Simulation summary

[WC] CoAl3 (#221), -1.2% uniaxial deformation along [111]: density of states within about 0.2 eV of the Fermi level = 0.370 states/eV per atom
[DFT-PBE] NbTiSi4 (#22), 2.5 GPa: density of states within about 0.2 eV of the Fermi level = 0.257 states/eV per atom
[DFT-PBEsol] LaAsP2 (#12), +1.5% biaxial strain parallel to (010): density of states within about 0.2 eV of the Fermi level = 0.407 states/eV per atom, energy relative to the unstrained cell = 4.124 meV/atom, mean in-plane stress, positive in tension = 2.183 GPa
[DFT-PBE] SnCdSe2 (#166), at the lattice parameters of SnHgSe2 (remark: doubtful): density of states within about 0.2 eV of the Fermi level = 0.085 states/eV per atom
[SCAN] AgInSn2 (P-6m2) (remark: doubtful): density of states within about 0.2 eV of the Fermi level = 0.405 states/eV per atom
[DFT-PBEsol] MnFeGaAs (#4), +2.25% biaxial strain parallel to (010): density of states within about 0.2 eV of the Fermi level = 0.669 states/eV per atom, spin polarisation near the Fermi level = -57.56 %, largest spin moment on one atom = 2.032 μB, energy relative to the unstrained cell = 10.42 meV/atom, mean in-plane stress, positive in tension = 5.720 GPa
[DFT-PBEsol] hexagonal WC (P-6m2), -4.5% biaxial strain in the (0001) plane, other dimensions held: density of states within about 0.2 eV of the Fermi level = 0.128 states/eV per atom, energy relative to the unstrained cell = 145.5 meV/atom, mean in-plane stress, positive in tension = -55.67 GPa
[DFT-PBE] GdTl3 (Pm-3m) (remark: doubtful): density of states within about 0.2 eV of the Fermi level = 0.789 states/eV per atom, spin polarisation near the Fermi level = -42.38 %
[DFT (LDA)] zirconium carbide (#166): density of states within about 0.2 eV of the Fermi level = 0.614 states/eV per atom
[DFT-PBEsol] NbWTe4, ultrathin sheet: density of states within about 0.2 eV of the Fermi level = 0.663 states/eV per atom
[DFT-PBE] Mo2ReS5Se, ultrathin sheet, uniaxial Δa/a0 = +2%, with a the shortest lattice vector: density of states within about 0.2 eV of the Fermi level = 0.442 states/eV per atom, energy relative to the unstrained cell = 2.720 meV/atom, uniaxial stress, positive in tension = 1.416 N/m
[DFT-r2SCAN] VNbCN (#160): density of states within about 0.2 eV of the Fermi level = 0.416 states/eV per atom, mean Fermi velocity = 4.670 10⁵ m/s
[optB88-vdW] SnGe (F-43m): density of states within about 0.2 eV of the Fermi level = 0.046 states/eV per atom
[DFT-PBEsol] Ba2Mn3As2O2 (I4/mmm), on the lattice of Ba2Zn3As2O2 (remark: doubtful): density of states within about 0.2 eV of the Fermi level = 0.540 states/eV per atom, spin polarisation near the Fermi level = -33.49 %
[DFT (LDA)] Ta4Nb2N3 (C2/m): density of states within about 0.2 eV of the Fermi level = 0.366 states/eV per atom
[GFN1-xTB (tight binding)] 2H-niobium disulfide, 0.5 GPa (remark: doubtful: it relaxed to a cell whose proportions differ from the given one's by over 8%): density of states within about 0.2 eV of the Fermi level = 1.441 states/eV per atom